formula  system  method  remark  log10(net TOF / s⁻¹) at 150 °C, without competing reactions  log10(net TOF / s⁻¹) at 250 °C, without competing reactions  log10(net TOF / s⁻¹) at 350 °C, without competing reactions
clean Cu(111)  reaction Ru(EtCp)2 → Ru(EtCp)* + EtCp* (Ru(EtCp)2 = bis(ethylcyclopentadienyl)ruthenium) at a full inhibitor layer of 1-hexyne (bound by BuCCH → C6H9* + ½ H2; 6.1 per nm²), 1.48 nm² periodic slab, gas held at 10 Pa  transition-state theory on optB88-vdW//r2SCAN+rVV10  not checked against measurements; a structure isn't fully relaxed; a surface atom is drawn up, over an unknown barrier; from a constrained structure, not a true saddle; its electronic state is in doubt; the final products' energy is unknown; with estimated vibrations  -59.9  -48.6  -40.8
SiOCH, modeled as methylated amorphous SiO2 with 2.8 Si-CH3 and 1.4 OH per nm²  reaction [C2H3O2]* + RuCp2 → C5H5* + [C2H3O2]Ru(C5H5) (RuCp2 = bis(cyclopentadienyl)ruthenium) at a full inhibitor layer of acetic acid (bound by AcOH + OH* → C2H3O2* + H2O; 0.7 per nm²), 1.45 nm² periodic slab, gas held at 10 Pa  transition-state theory on r2SCAN+rVV10  not checked against measurements; a higher saddle may lie on the way; from a constrained structure, not a true saddle; one patch of a glass that a learned potential made; the by-product is still bonded; the slab may have a lower form; with estimated vibrations  -36.6  -29.7  -25.0
amorphous Si3N4 film surface with NH2 and NH site densities of 4.3 and 4.3 nm⁻², respectively  reaction [C4H10N]H* + Ru(EtCp)2 → [C4H10N]Ru(EtCp)* + EtCpH (Ru(EtCp)2 = bis(ethylcyclopentadienyl)ruthenium) at a full inhibitor layer of butylamine (bound by BuNH2 → C4H11N*; 1.7 per nm²), 1.16 nm² periodic slab, gas held at 10 Pa  transition-state theory on optB88-vdW//r2SCAN+rVV10  not checked against measurements; a spectator ligand has slipped on or left its metal; an unconfirmed saddle; its edge-sharing tetrahedra may be unusually reactive; one patch of a glass that a learned potential made; other bonds change too; the slab has a lower form; with estimated vibrations  -26.5  -21.0  -17.8
clean Ru(0001)  reaction HfCp(NMe2)3 → C11H22HfN3* + H* (by C-H scission; HfCp(NMe2)3 = (cyclopentadienyl)tris(dimethylamido)hafnium) at a full inhibitor layer of C6H6 (bound by C6H6 → C6H6*; 2.5 per nm²), less one molecule per cell,, 1.57 nm² periodic slab, gas held at 10 Pa  transition-state theory on optB88-vdW//r2SCAN+rVV10  not checked against measurements; an unconfirmed saddle; assumes that the H is carried off; the inhibitors move aside, over an unknown barrier; with estimated vibrations  2.6  0.8  -0.4